Computed values

When monoclinic Ge2 Hf1 N5 Y1 (space group P2_1/m) is calculated with DFT (r2SCAN), the ΔH_f is -0.9 eV/atom.

We ran DFT-PBEsol on rhombohedral Cr2 O3 (space group R-3c) and found that its maximum atomic magnetic moment μ_max is 2.11 Bohr magnetons, its magnetization is 0.00 T and its E(lowest non-FM order) − E(FM) is -166 meV per magnetic atom. In the lab, Cr2 O3 (R-3c) shows an ordered moment of 2.8 μB (corundum, for Cr, neutron diffraction).

When triclinic As5 Cu1 Sn3 (space group P1) (no spin) is calculated with r²SCAN+rVV10, the ΔH_f is 0.0 eV/atom.

We ran r²SCAN+rVV10 on Pb3S (space group P3) and found that its average volume per atom is 29 Å³/atom.

We ran DFT (r2SCAN) on Ba3Sn3N4 (space group P21/c) and found that its calculated band gap E_g is 0.0 eV.

We ran DFT (r2SCAN) on monoclinic Ca1 O5 Ru2 (space group C2/c) and found that its total magnetic moment per atom is 0.0 μB per atom.

We ran r²SCAN+rVV10 on orthorhombic S7 Te1 (space group P2_12_12_1) and found that its total magnetic moment per atom is 0.0 μB per atom.

When rhombohedral Cr1 F6 Ni1 (space group R-3) is calculated with r²SCAN+rVV10, the shear modulus is 44 GPa and the elastic modulus (E) is 104 GPa.

When tetragonal Ca2 O7 W2 (space group I4_1/a) is calculated with r²SCAN+U, the average volume per atom is 13 Å³/atom.

We ran DFT (r2SCAN) on MgAl3GeN5 (space group P-421m) and found that its ρ is 3.77 g cm⁻³, its E_compound − E_competing phases is 41 meV atom⁻¹ and its cohesive energy per atom is 5.26 eV/atom.

We ran DFT (r2SCAN) on MoSi (space group P213) and found that its average volume per atom is 14 Å³/atom.

When hexagonal H1 Ni3 Sc1 (space group P6_3/mmc) is calculated with DFT (r2SCAN), the K_0 is 164 GPa.

We ran DFT (r2SCAN) on Mn2GaC (space group P63/mmc) and found that its maximum atomic magnetic moment μ_max is 2.40 Bohr magnetons, its magnetization is 0.00 T, its modulus of the electron spin polarization P(E_F) is 0.00 % and its E(lowest non-FM order) − E(FM) is -32 meV per magnetic atom.

When orthorhombic In1 N5 W2 (space group Cccm) is calculated with DFT (r2SCAN), the ΔH_f is -0.2 eV/atom.

When orthorhombic Fe2 Li1 Nb1 O6 (space group Pbcn) is calculated with LDA+U, by the generalised Bloch theorem, the spin-spiral energy gain over the lowest collinear state from the generalized Bloch theorem is 5.4 meV per magnetic atom and the spin-spiral period from the generalized Bloch theorem is 23 Å.

When triclinic Al2 O5 Ti3 (space group P-1) is calculated with r²SCAN+U, the average volume per atom is 11 Å³/atom.

We ran r²SCAN+rVV10 on orthorhombic O6 Pd1 Ta2 (space group Immm) and found that its average volume per atom is 12 Å³/atom.

When CaHfSe3 (space group Pnma) is calculated with r²SCANh, the calculated lowest direct bandgap is 1.86 eV, the calculated band-gap energy (incl. SOC) is 1.70 eV, the ρ is 6.08 g cm⁻³ and the E_compound − E_competing phases is 72 meV atom⁻¹.

When orthorhombic Ge1 Mn2 Se5 (space group C222_1) is calculated with r²SCAN+rVV10, the calculated lowest direct bandgap is 1.25 eV.

We ran DFT (r2SCAN) on monoclinic B2 C3 Mg1 (space group C2/c) and found that its shear modulus is 110 GPa and its elastic modulus (E) is 268 GPa.

We ran DFT (r2SCAN) on monoclinic Ba1 Nb1 Se5 Zr1 (space group C2/m) (remark: the magnetic order is undecided) and found that its maximum atomic magnetic moment μ_max is 0.62 Bohr magnetons, its magnetization is 0.05 T, its modulus of the electron spin polarization P(E_F) is 81 % and its E(lowest non-FM order) − E(FM) is 0.0 meV per magnetic atom.

When monoclinic Al6 C6 Cr8 Sc1 Zr3 (space group Cm) is calculated with DFT (r2SCAN), the shear modulus is 127 GPa and the elastic modulus (E) is 296 GPa.

We ran r²SCAN+rVV10 on orthorhombic As3 Cr2 In1 (space group Pmm2) and found that its ΔH_f is -0.3 eV/atom.

We ran DFT (r2SCAN) on Ca3LaGaSb4 (space group R3c) and found that its average volume per atom is 31 Å³/atom.